Calculated properties

calcium palladium germanide (CaPd4Ge2) (No. 136), element: Pd by r2SCAN, harmonic → square root of the one-axis MSD of palladium atoms at 298 K calculated with the r²SCAN functional 0.087 angstrom